{"formula": "monoclinic Cu3NiBr8", "sg": "C2/m", "xc": "r2SCAN+U+rVV10", "c-axis hole effective mass [m_e]": 2.1, "m_h* along b [m_e]": 2.5, "m_h* normal to the bc plane [m_e]": 25}
{"formula": "monoclinic AuIrSe4", "sg": "P2/m", "xc": "DFT-r2SCAN", "effective mass of holes at an angle of 8° to [10−1] [m_e]": 0.46, "m_h* along b [m_e]": 0.48, "hole effective mass at 26° from the a* axis [m_e]": 3.1}
{"formula": "trigonal NiU2O6", "sg": "P321", "xc": "r2SCAN+U", "c-axis hole effective mass [m_e]": 46}
{"formula": "triclinic C11H14BrNO3S", "sg": "P-1", "xc": "r2SCAN+rVV10", "effective mass of holes at an angle of 9° to [01−1] [m_e]": 2.7, "effective mass of holes at an angle of 20° to [111] [m_e]": 12, "effective mass of holes at an angle of 31° to [1−10] [m_e]": 22}
{"formula": "Rb5LiO2Te", "sg": "P4/mmm", "xc": "r2SCAN+rVV10", "in-plane (ab) hole effective mass [m_e]": 1.7}
{"formula": "monoclinic Tl2CaBr8", "sg": "C2/m", "xc": "r2SCAN+rVV10", "m_h* along b [m_e]": 0.88, "effective mass of holes at an angle of 4° to [10−1] [m_e]": 3.7, "m_h* (28° from c*) [m_e]": 6.5}
{"formula": "monoclinic Na6H5Cl", "sg": "C2/m", "xc": "DFT-r2SCAN", "effective mass of holes at an angle of 10° to [10−1] [m_e]": 2.1, "m_h* along b [m_e]": 2.2, "effective mass of holes at an angle of 10° to [101] [m_e]": 3.1}
{"formula": "trigonal AcZnIO6", "sg": "P312", "xc": "DFT-r2SCAN", "in-plane (ab) hole effective mass [m_e]": 7.0, "c-axis hole effective mass [m_e]": 3.8}